{"compound": "LaFeF6 (001) surface", "space_group": "Fm-3m", "system": "4.3 Å film", "method": "HSE12", "electron affinity χ [eV]": 3.81}
{"compound": "LaAl3O6 (001) surface", "space_group": "C2/c", "system": "10.9 Å film", "method": "HISS", "electron affinity χ [eV]": 1.66}
{"compound": "RhNbO4 (001) surface", "space_group": "P2/c", "system": "12.8 Å film", "method": "vdW-DF-cx", "electron affinity χ [eV]": 5.56}
{"compound": "Sn2HfSiO6", "space_group": "R3", "system": "sheet, 4 layers", "method": "rVV10", "remark": "doubtful", "electron affinity χ [eV]": 2.62}
{"compound": "In3Ga2P2Sb3", "space_group": "R3m", "system": "(11-20) surface, 6.5 Å film", "method": "LDA", "electron affinity χ [eV]": 4.62}
{"compound": "Ga5AlP4As2 (010) surface", "space_group": "Cm", "system": "11.7 Å film", "method": "HSE06", "electron affinity χ [eV]": 4.01}
{"compound": "LiCNS", "space_group": "Pnma", "system": "(010) surface, 9.1 Å film", "method": "PBEsol+D3(BJ)", "electron affinity χ [eV]": 1.94}
{"compound": "InSb3S2Te4", "space_group": "P1", "system": "sheet, 2 layers", "method": "optB86b-vdW", "electron affinity χ [eV]": 5.10}
{"compound": "Ca2NbN3 (001) surface", "space_group": "C2/c", "system": "5.3 Å film", "method": "PBEsol", "electron affinity χ [eV]": 1.69}
{"compound": "Al3AsSb2 (100) surface", "space_group": "I-4m2", "system": "8.5 Å film", "method": "HISS", "electron affinity χ [eV]": 4.01}
{"compound": "RbAuS2", "space_group": "Cmcm", "system": "(100) surface, 8.5 Å film", "method": "HSE06", "electron affinity χ [eV]": 3.54}
{"compound": "AgInS2 (silver indium sulfide)", "space_group": "Pna2_1", "system": "(100) face, 3.5 Å film", "method": "vdW-DF2", "electron affinity χ [eV]": 4.16}
{"compound": "CsTlCu2Cl4 (010) surface", "space_group": "I222", "system": "11.9 Å film", "method": "HISS", "electron affinity χ [eV]": 2.38}
{"compound": "KLiBr2", "space_group": "Cmcm", "system": "(010) surface, 14.5 Å film", "method": "HSE06", "electron affinity χ [eV]": 2.19}
{"compound": "RbNaCdO2", "space_group": "C2/c", "system": "(001) surface, 9.6 Å film", "method": "LDA", "electron affinity χ [eV]": 2.62}
{"compound": "CoSb2F12 (cobalt(II) hexafluoroantimonate)", "space_group": "P-1", "system": "sheet, 1 layer", "method": "r²SCAN+rVV10", "electron affinity χ [eV]": 6.36}